crystal, case, theory, remark, highest filled level relative to the polar Pca21 phase's (aligned at the anions) [eV], lowest empty level relative to the polar Pca21 phase's (aligned at the anions) [eV]
C-doped monoclinic ZrO2 (P21/c) with 6.25% of cation sites substituted, "fully relaxed, single Zr30C2O64 SQS", HSE06 on r2SCAN+rVV10 geometries, not checked against measurements, -0.06, 0.06
antipolar orthorhombic (Pbca) Hf0.5Zr0.5O2 co-doped with 12.5 cat.% Al and 12.5 cat.% Ta, "fully relaxed, single Hf12Zr12Al4Ta4O64 SQS", HSE06 on r2SCAN+rVV10 geometries, not checked against measurements, -0.02, -0.24